First-principles data

S8Ti3V in Immm, No. 71 was studied in HSE06, where its electronic DOS in a window of about ±0.4 eV centered on the Fermi energy equals 0.103 states/eV per atom, its DOS spin polarization near EF equals 66.02 % and its largest local spin magnetic moment μ_spin equals 1.173 μ_B. Within HSE06, CuS3SrY in Cmcm, No. 63 is found to have a theoretical width of the largest electronic gap close to EF of 2.257 eV and a theoretical occupied-unoccupied gap of 2.257 eV. Within LDA, PtSe6Sn2 in R-3, No. 148 is found to have a hole effective mass (harmonic mean over directions) of 0.301 m₀. Zn substituting for Fe (site 4 of 5) in Fe5Co3B4 in Cm (1 in 15) was studied in MACE-MPA-0 (machine-learned potential), where its substitution energy equals 1.0 eV. A neutral missing Zr atom (8-fold site) in O8PbZr3 in I-42m, No. 121 (supercell of 24 atoms) was studied in r2SCAN+rVV10, where its net spin magnetisation per cell equals 4 μ_B and its largest local spin magnetic moment μ_spin equals 0.774 μ_B. Within HSE06+D3, a two-dimensional structure of CuC4N2H4Cl2 in C2/m, No. 12 (2L) is found to have a valence band maximum below the vacuum level of 6.9 eV. MnPd8V2 in C2/m, No. 12 was studied in HSE06 (remark: doubtful: it includes the strain energy of another functional's geometry), where its formation enthalpy equals -0.5 eV per atom. Within PBEsol+DMFT, CoFe3NiPt5 in Pm, No. 6 is found to have a theoretical energy gap of 0.0 eV. Neutral interstitial Zr in C2MgZr3 in P63/mmc, No. 194 (vs. pure elements, 36 atoms/cell) was studied in HSE06 (remark: doubtful: it includes the strain energy of another functional's geometry), where its defect formation enthalpy ΔHf equals 0.8 eV. Within r2SCAN, a (1 0 1)-oriented Fe2Ir3Zn surface in P4/mmm, No. 123 (10.4 Å thick layer) (remark: doubtful: it includes the strain energy of another functional's geometry) is found to have a specific surface energy of 2.1 J m⁻². Within r2SCAN, AuCu2Ni8 in C2/m, No. 12 is found to have an electronic DOS in a window of about ±0.4 eV centered on the Fermi energy of 1.066 states/eV per atom, a DOS spin polarization near EF of -69.48 % and a largest local spin magnetic moment μ_spin of 0.735 μ_B. Within PET-OMat-S (machine-learned potential), a neutral missing Fe atom (14-fold site) in AlCoFe in P3m1, No. 156 (vs. pure elements, 36 atoms/cell) is found to have a defect formation enthalpy ΔHf of 0.9 eV. Within PET-OMAD-S (machine-learned potential), Sc3Y4 in I4/mmm, No. 139 (remark: without LO-TO splitting) is found to have an ω_max(Γ) of 176 cm^-1. Within r2SCAN, a neutral missing Sn atom (site 1 of 2) in Ge3Sn in C2, No. 5 (supercell of 36 atoms) is found to have an average nearest-neighbor outward relaxation at the defect site of -0.442 Å and a largest host-atom relaxation distance of 0.570 Å. Within r2SCAN, a vanadium-on-Mn substitution in Co2FeGa2Ir2Mn in P-4m2, No. 115 (1 out of 4) is found to have a substitution energy of -0.5 eV. A Sr-on-Ca substitution in K2NiF4-type Ca2O4Si (1 out of 10) was studied in r2SCAN, where its cell length a equals 3.580 Å, its c equals 11.71 Å, its average of the 9 shortest interatomic distances from the doping site equals 2.530 Å and its volumetric strain based on volume per atom equals 1.390 %. Within PBEsol, O2Sb2Se3Sr2 in C2/m, No. 12 is found to have a hole effective mass (harmonic mean over directions) of 0.308 m₀ and a median photon energy of the optical transitions of 2.667 eV. Within r2SCAN, a Ca-on-Lu substitution in CuInLu in P31m, No. 157 (1 out of 9) is found to have a cell length a of 7.409 Å, a c of 3.783 Å, an average of the 11 shortest interatomic distances from the doping site of 3.130 Å and a volumetric strain based on volume per atom of 0.937 %. An Au-on-Pt substitution (site 1 of 3) in Al9CuNi2Pt3 in P3m1, No. 156 (1 out of 9) was studied in HSE06, where its electronic DOS in a window of about ±0.4 eV centered on the Fermi energy equals 0.162 states/eV per atom. Within optB86b-vdW, a two-dimensional structure of SeSn2Te2 in R-3m, No. 166 (1 layer thick) is found to have a workfunction of 4.9 eV. Within LDA, an As-on-Se substitution (site 1 of 3) in Cl2PdSe6 in P21/c, No. 14 (1 out of 24) is found to have a net spin magnetisation per cell of 1 μ_B and a largest local spin magnetic moment μ_spin of 0.587 μ_B. Co2Hf2Si3Zr in Cmcm, No. 63 was studied in HSE06, where its electronic DOS in a window of about ±0.4 eV centered on the Fermi energy equals 0.495 states/eV per atom. A Ca-on-Mg substitution in As4Cu2Mg2Sr3 in P-3m1, No. 164 (1 out of 8) was studied in HSE06, where its theoretical width of the largest electronic gap close to EF equals 1.079 eV and its theoretical occupied-unoccupied gap equals 1.079 eV. Within LDA, a (1 0 0)-oriented HgMgSe2 surface in Pna21, No. 33 (14.8 Å thick layer) (remark: doubtful: it includes the strain energy of another functional's geometry) is found to have a specific surface energy of 0.4 J m⁻².